First-principles data

1. SrZnGa (No. 44): DFT-r2SCAN shear modulus 30.8 GPa, modulus of elasticity 74.9 GPa, ν 0.22, theoretical density 5.24 g/cc, hydrostatic bulk modulus 43.4 GPa, universal anisotropy 0.38
2. C10H12CuN8S2 (No. 14): r2SCAN+rVV10 shear modulus 6.9 GPa, modulus of elasticity 18.2 GPa, ν 0.32, theoretical density 1.77 g/cc, hydrostatic bulk modulus 14.6 GPa, universal anisotropy 1.4
3. SrRuSi (No. 129): DFT-r2SCAN shear modulus 28.8 GPa, modulus of elasticity 66.8 GPa, ν 0.16, theoretical density 4.70 g/cc, hydrostatic bulk modulus 18.0 GPa, universal anisotropy 5.5
4. Sc5HfAl2 (No. 55): DFT-r2SCAN shear modulus 50.0 GPa, modulus of elasticity 121 GPa, ν 0.21, theoretical density 4.41 g/cc, hydrostatic bulk modulus 69.9 GPa, universal anisotropy 0.36
5. Nb2WPd (No. 65): DFT-r2SCAN shear modulus 72.0 GPa, modulus of elasticity 195 GPa, ν 0.35, theoretical density 12 g/cc, hydrostatic bulk modulus 220 GPa, universal anisotropy 0.83
6. In2Al4O9 (P-3c1): DFT-r2SCAN shear modulus 109 GPa, modulus of elasticity 282 GPa, ν 0.29, theoretical density 5.42 g/cc, hydrostatic bulk modulus 223 GPa, universal anisotropy 0.37
7. V2FePd6 (No. 69): DFT-r2SCAN shear modulus 72.2 GPa, modulus of elasticity 190 GPa, ν 0.32, theoretical density 10.2 g/cc, hydrostatic bulk modulus 173 GPa, universal anisotropy 1.0
8. ScHfAg2Sn2 (No. 156): DFT-r2SCAN shear modulus 43.7 GPa, modulus of elasticity 113 GPa, ν 0.30, theoretical density 8.96 g/cc, hydrostatic bulk modulus 89.6 GPa, universal anisotropy 0.18
9. Sr2Pd4AgGe3 (No. 115): DFT-r2SCAN shear modulus 21.9 GPa, modulus of elasticity 60.9 GPa, ν 0.39, theoretical density 7.64 g/cc, hydrostatic bulk modulus 91.6 GPa, universal anisotropy 1.1
10. Bi2MgFeO6 (No. 146): r2SCAN+U shear modulus 59.7 GPa, modulus of elasticity 153 GPa, ν 0.28, theoretical density 7.85 g/cc, hydrostatic bulk modulus 112 GPa, universal anisotropy 0.24
11. SrTe2 (No. 62): r2SCAN+rVV10 shear modulus 25.1 GPa, modulus of elasticity 62.3 GPa, ν 0.24, theoretical density 5.76 g/cc, hydrostatic bulk modulus 40.0 GPa, universal anisotropy 0.39
12. Mg5Ir (No. 12): DFT-r2SCAN shear modulus 33.7 GPa, modulus of elasticity 82.9 GPa, ν 0.23, theoretical density 4.49 g/cc, hydrostatic bulk modulus 48.1 GPa, universal anisotropy 4.0
13. Ta6MoPt (I4/mmm): DFT-r2SCAN shear modulus 91.9 GPa, modulus of elasticity 243 GPa, ν 0.32, theoretical density 16.6 g/cc, hydrostatic bulk modulus 229 GPa, universal anisotropy 0.24
14. C22H24CoN4O8 (P-1): r2SCAN+rVV10 shear modulus 8.0 GPa, modulus of elasticity 21.4 GPa, ν 0.33, theoretical density 1.62 g/cc, hydrostatic bulk modulus 16.6 GPa, universal anisotropy 7.4
15. Zr4Ir7Ge6 (No. 229): DFT-r2SCAN shear modulus 106 GPa, modulus of elasticity 274 GPa, ν 0.29, theoretical density 13 g/cc, hydrostatic bulk modulus 214 GPa, universal anisotropy 0.06
16. Y3Mg3AuZn2 (No. 189): DFT-r2SCAN shear modulus 31.0 GPa, modulus of elasticity 80.0 GPa, ν 0.29, theoretical density 5.43 g/cc, hydrostatic bulk modulus 64.0 GPa, universal anisotropy 1.8